SevenNet-0 (machine-learned potential) run on Co8Mn3AlGa4 (Pm-3m, #221) finished: transverse sound velocity vt of the polycrystalline aggregate = 2.702 km s⁻¹, elastic-constant Debye temperature TD = 397.6 K
MACE-MPA-0 (machine-learned potential) run on ordered ZnSi0.25Ge0.75O3 (P-1, #2) finished: transverse sound velocity vt of the polycrystalline aggregate = 4.125 km s⁻¹, elastic-constant Debye temperature TD = 647.5 K
PBEsol run on CdIn2SnAs3P (Cm) finished: transverse sound velocity vt of the polycrystalline aggregate = 2.205 km s⁻¹, elastic-constant Debye temperature TD = 243.3 K
PET-OMat-S (machine-learned potential) run on TaCrFe2Ir12 (Pmm2, #25) (remark: not the ground state) finished: transverse sound velocity vt of the polycrystalline aggregate = 2.972 km s⁻¹, elastic-constant Debye temperature TD = 404.1 K
MACE-MPA-0 (machine-learned potential) run on ordered Pd5Zn0.75Cd0.25 (I4/mmm, #139) finished: transverse sound velocity vt of the polycrystalline aggregate = 2.100 km s⁻¹, elastic-constant Debye temperature TD = 282.5 K
r2SCAN run on Ti2Co3Pt3 (R-3m, #166) (remark: doubtful) finished: transverse sound velocity vt of the polycrystalline aggregate = 3.001 km s⁻¹, elastic-constant Debye temperature TD = 416.7 K
PBEsol run on K2PbSSe (P21/m) finished: transverse sound velocity vt of the polycrystalline aggregate = 1.351 km s⁻¹, elastic-constant Debye temperature TD = 136.8 K
PBEsol run on Rb2K2LiAgAs2 (P-1, #2) finished: transverse sound velocity vt of the polycrystalline aggregate = 1.675 km s⁻¹, elastic-constant Debye temperature TD = 177.5 K
EAM (force field) run on W5TaMo3 (Imm2) finished: transverse sound velocity vt of the polycrystalline aggregate = 2.880 km s⁻¹, elastic-constant Debye temperature TD = 379.6 K
SevenNet-0 (machine-learned potential) run on Mg2Cd4S4TeSe (Cm, #8) finished: transverse sound velocity vt of the polycrystalline aggregate = 1.815 km s⁻¹, elastic-constant Debye temperature TD = 202.2 K
PET-OMat-S+D3(BJ) (machine-learned potential) run on Rb2TiBrCl5 (I4mm, #107) finished: transverse sound velocity vt of the polycrystalline aggregate = 1.523 km s⁻¹, elastic-constant Debye temperature TD = 166.3 K
EAM (force field) run on Pt3CuNiAl3 (I4mm) (remark: doubtful: it relaxed to a cell whose proportions differ from the given one's by over 8%) finished: transverse sound velocity vt of the polycrystalline aggregate = 2.157 km s⁻¹, elastic-constant Debye temperature TD = 297.6 K
PET-OMat-S (machine-learned potential) run on ZnCdHgS3 (Cc, #9) finished: transverse sound velocity vt of the polycrystalline aggregate = 1.959 km s⁻¹, elastic-constant Debye temperature TD = 226.2 K
PET-OMAD-S (machine-learned potential) run on Ag3In2GaSe6 (C2/m, #12) finished: transverse sound velocity vt of the polycrystalline aggregate = 1.833 km s⁻¹, elastic-constant Debye temperature TD = 222.1 K
PBEsol run on Ti2Cu3Al (P63/mmc, #194) finished: transverse sound velocity vt of the polycrystalline aggregate = 3.356 km s⁻¹, elastic-constant Debye temperature TD = 466.1 K
MACE-MPA-0 (machine-learned potential) run on HfNiRu5Zn (Amm2) finished: transverse sound velocity vt of the polycrystalline aggregate = 2.212 km s⁻¹, elastic-constant Debye temperature TD = 304.4 K